At the r2SCAN+rVV10 level, trigonal SrMg2As2(0001) on top of rhombohedral FeBO3(0001) shows a separation work of 1.25 J m-2, a shortest interfacial contact distance of 1.98 angstrom and an interface dipole potential of -2.20 eV.

According to r2SCAN+rVV10, cubic Ge(111) on top of orthorhombic SnS(100) has a separation work of 0.660 J m-2, a shortest interfacial contact distance of 2.29 angstrom and an interface dipole potential of 0.425 eV.

At the r2SCAN+rVV10 level, cubic GaP(110) on top of monoclinic HfSe3(001), coincidence cell 2 shows a separation work of 0.246 J m-2, a shortest interfacial contact distance of 3.44 angstrom and an interface dipole potential of 0.130 eV.

According to r2SCAN+rVV10, cubic ThSe(100) on top of orthorhombic MgTe2O5(010) (remark: this method failed a lab check: work of separation) has a separation work of 3.46 J m-2.

At the r2SCAN+rVV10 level, Pm-3m NbRh3(100) on I4/mmm Ba2ZrO4(001) (remark: this method failed a lab check: work of separation) shows a separation work of 1.30 J m-2.

At the r2SCAN+rVV10 level, cubic Au(110) on top of cubic Rb2PbCl6(110) (remark: this method failed a lab check: work of separation) shows a separation work of 1.05 J m-2.

According to r2SCAN+rVV10, rhombohedral Ni3Se2(11-20) on top of rhombohedral ScAlCO(01-12), coincidence cell 2 (remark: this method failed a lab check: work of separation) has a separation work of 1.37 J m-2.

According to r2SCAN+rVV10, Pnma TiSi(001) on I41/a BaMoO4(101) (remark: this method failed a lab check: work of separation) has a separation work of 0.760 J m-2.

According to r2SCAN+rVV10, cubic Li(100) on top of tetragonal Zr3Si(100) has a separation work of 1.81 J m-2, a shortest interfacial contact distance of 2.51 angstrom and a contact potential difference V_CPD of -0.738 eV.

According to r2SCAN+rVV10, tetragonal Nb3Si2(110) on top of trigonal CaSb2O6(10-11) (remark: this method failed a lab check: work of separation) has a separation work of 3.46 J m-2.

At the r2SCAN+rVV10 level, P6/mmm TaB2(0001) on Pmc21 ScAlN2(010) [wurtzite (10-10)] (remark: this method failed a lab check: work of separation) shows a separation work of 2.39 J m-2.

According to r2SCAN+rVV10, orthorhombic Ag2SO4(001) on top of trigonal Mg3Nb6O11(0001) has a separation work of 1.78 J m-2, a shortest interfacial contact distance of 1.94 angstrom and an interface dipole potential of 2.78 eV.